Task: estimate the r2SCAN+rVV10 result for the reaction Ru(tmm)(CO)3 → Ru(tmm)(CO)2* + CO* (Ru(tmm)(CO)3 = tricarbonyl(trimethylenemethane)ruthenium) at a full inhibitor layer of (dimethylamino)trimethylsilane (bound by SiMe3(NMe2) → SiC3H9* + C2H6N*; 1.3 per nm²) on bare C54-TiSi2(001) (1.57 nm² cell) (remark: not checked against measurements; from a constrained structure, not a true saddle; the inhibitors move aside, over an unknown barrier; the slab has a lower form).
Answer: ΔE‡ relative to the separated reactants -1.02 eV and ΔE‡ shift of the TS level by the inhibitor (inhibited − uninhibited, best site on each) 1.37 eV

Task: estimate the r2SCAN+rVV10 result for the reaction Hf-N + H2O → Hf-OH + H-N of one molecule with one Hf-N bond in Hf<sub>2</sub>Si<sub>2</sub>O<sub>5</sub>N<sub>2</sub> glass (lowest value found among bonds of this type) (remark: barely checked against measurements; a learned potential made the glass; probably about 0.2 eV too low, to judge by coupled cluster on molecules; the search is unsure in glasses with a metal; the attacked bond doesn't fully break).
Answer: energy of the activated complex relative to the free gas and the bare glass -0.72 eV

Task: estimate the r2SCAN+rVV10 result for the reaction O-H* + MoO2Cl2 → O-MoO2Cl* + HCl at a full inhibitor layer of trimethoxy(propyl)silane (bound by Si(nPr)(OMe)3 + H* → SiC5H13O2* + CH4O; 1.6 per nm²), less one molecule per cell, on amorphous Ta<sub>2</sub>O<sub>5</sub> surface with an OH density of 4.7 nm⁻² (slab cell with a surface area of 1.27 nm²) (remark: not checked against measurements; an unconfirmed saddle; one patch of a glass that a learned potential made; the slab has a lower form).
Answer: ΔE‡ relative to the separated reactants -0.57 eV, activation energy from the adsorbed state 0.60 eV and ΔE‡ shift of the TS level by the inhibitor (inhibited − uninhibited, best site on each) 0.68 eV

Task: estimate the r2SCAN+rVV10 result for the reaction Ru(dmbd)(CO)3 → Ru(dmbd)(CO)2* + CO* (Ru(dmbd)(CO)3 = tricarbonyl(2,3-dimethylbutadiene)ruthenium) at a full inhibitor layer of pyridine (bound by pyridine → C5H4N* + ½ H2; 4.7 per nm²), less one molecule per cell, on clean Cu(111) surface (slab cell with a surface area of 1.48 nm²) (remark: not checked against measurements; an unconfirmed saddle).
Answer: ΔE‡ relative to the separated reactants 1.09 eV and activation energy from the adsorbed state 2.01 eV

Q: What does r2SCAN+rVV10 give for the reaction Si-N + H2O → Si-OH + H-N of one molecule with one Si-N bond in hydrogenated amorphous silicon nitride (a-SiN:H, 20 at.% H, Si<sub>44</sub>N<sub>62</sub>H<sub>26</sub> supercell) (site-averaged over 3 representative bonds) (remark: barely checked against measurements; the glass is a bond-switching model; probably about 0.2 eV too low, to judge by coupled cluster on molecules; many such bonds gave no path; at some sites the attacked bond doesn't fully break; at some sites it includes a lasting rearrangement of the glass)?
A: The energy of the activated complex relative to the free gas and the bare glass is 1.87 eV.

Task: estimate the rev-vdW-DF2//r2SCAN+rVV10 result for the reaction Hf(NMe2)4 → C8H23HfN4* + H* (by C-H scission; Hf(NMe2)4 = tetrakis(dimethylamido)hafnium) at a full inhibitor layer of hexafluoroacetylacetone (enol) (bound by Hhfac → C5HO2F6* + ½ H2; 2.0 per nm²), less one molecule per cell, on clean W(110) surface (slab cell with a surface area of 1.48 nm²) (remark: not checked against measurements).
Answer: ΔE‡ relative to the separated reactants -0.62 eV, activation energy from the adsorbed state 0.55 eV, ΔE‡ shift of the TS level by the inhibitor (inhibited − uninhibited, best site on each) 2.42 eV and final-state energy with products adsorbed, relative to reactants at infinite separation -2.28 eV

Q: What does r2SCAN+rVV10 give for the reaction O-H* + MoCl5 → O-MoCl4* + HCl at a full inhibitor layer of (dimethylamino)trimethylsilane (bound by SiMe3(NMe2) + H* → SiC3H9* + C2H7N; 3.4 per nm²), less one molecule per cell, on amorphous TiO2 with 4.1 OH per nm² (1.46 nm² cell) (remark: not checked against measurements; one patch of a glass that a learned potential made)?
A: The ΔE‡ relative to the separated reactants is -0.20 eV, the activation energy from the adsorbed state is 0.73 eV, the ΔE‡ shift of the TS level by the inhibitor (inhibited − uninhibited, best site on each) is 0.78 eV, the final-state energy with products adsorbed, relative to reactants at infinite separation is -1.52 eV and the ΔE<sub>rxn</sub> (separated reactants → separated products) is -1.24 eV.

Task: estimate the rev-vdW-DF2 on r2SCAN+rVV10 geometries result for the reaction Ga-O + H2 → Ga-H + H-O of one molecule with one Ga-O bond in InGaZnO<sub>4</sub> glass (at one 2.13 Å bond picked for a low transition state, with the attacked Ga bonded to 5 O, and the leaving O to 2 Zn, 1 In and 1 Ga at angles of 93°, 121° and 129° to the bond) (remark: barely checked against measurements; a learned potential made the glass; probably about 0.2 eV too low, to judge by coupled cluster on molecules; the search is unsure in glasses with a metal; reducing the cations instead may be far more favourable).
Answer: energy of the activated complex relative to the free gas and the bare glass 1.07 eV and activation energy relative to the molecule's lowest-energy state next to the bond 0.44 eV

Q: What does r2SCAN on r2SCAN+rVV10 geometries give for the reaction Si-O + H2O → Si-OH + H-O of one molecule with one Si-O bond in La<sub>2</sub>Si<sub>2</sub>O<sub>7</sub> glass (single site picked for low TS energy, d(Si–O) = 1.59 Å, attacked Si coordination 4 O, leaving O coordination 1 Si + 2 La, angles to the bond at that O = 105°, 141°) (remark: barely checked against measurements; a learned potential made the glass; other bonds change too; probably about 0.2 eV too low, to judge by coupled cluster on molecules; the search is unsure in glasses with a metal; the attacked bond doesn't fully break; a higher saddle may lie on the way)?
A: The energy of the activated complex relative to the free gas and the bare glass is 0.30 eV.

Task: estimate the r2SCAN+rVV10 result for the reaction HfCp(OMe)3 → Hf(C5H5)(OMe)2* + OMe* (HfCp(OMe)3 = (cyclopentadienyl)trimethoxohafnium) at a full inhibitor layer of bis(dimethylamino)dimethylsilane (bound by SiMe2(NMe2)2 → SiC6H17N2* + ½ H2; 1.9 per nm²) on clean Ru(0001) surface (slab cell with a surface area of 1.57 nm²) (remark: not checked against measurements; the inhibitors move aside, over an unknown barrier).
Answer: ΔE‡ relative to the separated reactants 1.70 eV, activation energy from the adsorbed state 2.48 eV, ΔE‡ shift of the TS level by the inhibitor (inhibited − uninhibited, best site on each) 4.14 eV and final-state energy with products adsorbed, relative to reactants at infinite separation 1.00 eV

Task: estimate the ωB97M-V//r2SCAN+rVV10 result for the reaction O-H* + Hf(NMe2)4 → O-Hf(NMe2)3* + HNMe2 (Hf(NMe2)4 = tetrakis(dimethylamido)hafnium) at a full inhibitor layer of 2,2,6,6-tetramethyl-3,5-heptanedione (enol) (bound by Hthd + OH* → C11H19O2* + H2O; 1.7 per nm²) on amorphous HfO<sub>2</sub> surface with an OH density of 6.7 nm⁻² (slab cell with a surface area of 1.19 nm²) (remark: not checked against measurements; a surface atom is drawn up, over an unknown barrier; an unconfirmed saddle; one patch of a glass that a learned potential made).
Answer: ΔE‡ relative to the separated reactants 1.02 eV, activation energy from the adsorbed state 1.78 eV and ΔE‡ shift of the TS level by the inhibitor (inhibited − uninhibited, best site on each) 3.15 eV

Q: What does r2SCAN+rVV10 give for the reaction HfCl4 → HfCl3* + Cl* at a full inhibitor layer of (dimethylamino)trimethylsilane (bound by SiMe3(NMe2) + H* → SiC3H9* + C2H7N; 2.8 per nm²) on Cu<sub>2</sub>O(100) with 5.6 bridging OH/nm² (model of native copper oxide) (slab cell with a surface area of 1.43 nm²) (remark: not checked against measurements)?
A: The ΔE‡ relative to the separated reactants is 0.52 eV, the activation energy from the adsorbed state is 0.87 eV and the ΔE‡ shift of the TS level by the inhibitor (inhibited − uninhibited, best site on each) is 1.75 eV.

Task: estimate the r2SCAN+rVV10 result for the reaction [C2H3O2]* + Mo(cht)(CO)3 → [C2H3O2]Mo(cht)(CO)2* + CO (Mo(cht)(CO)3 = tricarbonyl(cycloheptatriene)molybdenum) at a full inhibitor layer of acetic acid (bound by AcOH + OH* → C2H3O2* + H2O; 3.4 per nm²), less one molecule per cell, on amorphous SiO<sub>2</sub> surface with an OH density of 4.1 nm⁻² (slab cell with a surface area of 1.45 nm²) (remark: not checked against measurements; an unconfirmed saddle; one patch of a glass that a learned potential made; the slab has a lower form).
Answer: ΔE‡ relative to the separated reactants 0.86 eV and activation energy from the adsorbed state 1.64 eV

Q: What does r2SCAN+rVV10 give for the reaction [C6H5O]* + MoO2Cl2 → Cl* + [C6H5O]MoO2Cl at a full inhibitor layer of phenol (bound by phenol + OH* → C6H5O* + H2O; 3.6 per nm²), less one molecule per cell, on amorphous Al<sub>2</sub>O<sub>3</sub> surface with an OH density of 7.2 nm⁻² (slab cell with a surface area of 1.11 nm²) (remark: not checked against measurements; one patch of a glass that a learned potential made; the slab has a lower form; the top may be a constrained point on the way into the layer)?
A: The ΔE‡ relative to the separated reactants is -0.04 eV.

Task: estimate the optB88-vdW//r2SCAN+rVV10 result for the reaction [C6H5S]* + MoCl5 → Cl* + [C6H5S]MoCl4 at a full inhibitor layer of benzenethiol (bound by PhSH + NH2* → C6H5S* + NH3; 3.4 per nm²), less one molecule per cell, on amorphous Si<sub>3</sub>N<sub>4</sub> surface with 4.3 NH<sub>2</sub> nm⁻² and 4.3 NH nm⁻² (slab cell with a surface area of 1.16 nm²) (remark: not checked against measurements; from a constrained structure, not a true saddle; its edge-sharing tetrahedra may be unusually reactive; one patch of a glass that a learned potential made; the slab has a lower form).
Answer: ΔE‡ relative to the separated reactants 0.74 eV and activation energy from the adsorbed state 2.14 eV

Task: estimate the PBE0-D3(BJ) on r2SCAN+rVV10 geometries result for the reaction Si-O + HF → Si-F + H-O of one molecule with one Si-O bond in amorphous SiOₓ with x = 1.75 (modelled as Si40O70) (mean over 3 typical bonds) (remark: barely checked against measurements; the glass is a bond-switching model; probably about 0.2 eV too low, to judge by coupled cluster on molecules; at some sites the attacked bond doesn't fully break; at some sites a higher saddle may lie on the way).
Answer: energy of the activated complex relative to the free gas and the bare glass 1.17 eV and activation energy relative to the molecule's lowest-energy state next to the bond 1.51 eV